Calculated properties

compound  space group  theory  inverse range of the screening [Å⁻¹]
cubic SnWO4 (tin tungstate)  P213, cubic  a fit to the RPA's screening (on r2SCAN's bands)  1.28
rhombohedral SmAl3(BO3)4  R32, rhombohedral  a fit to the RPA's screening (on r2SCAN's bands)  1.48
tetragonal Ba3Hf2O7  I4/mmm, tetragonal  a fit to the RPA's screening (on r2SCAN's bands)  1.40
triclinic BaSi7P10  P1, triclinic  a fit to the RPA's screening (on r2SCAN's bands)  1.25
tetragonal MgAl2SiN4  I-42m, tetragonal  a fit to the RPA's screening (on r2SCAN's bands)  1.40
tetragonal HgBeS2  I-42d, tetragonal  a fit to the RPA's screening (on r2SCAN's bands)  1.28
orthorhombic YAlTe3  Ama2, orthorhombic  a fit to the RPA's screening (on r2SCAN's bands)  1.10
tetragonal Ag2MgSiTe4  I-42m, tetragonal  a fit to the RPA's screening (on r2SCAN's bands)  1.14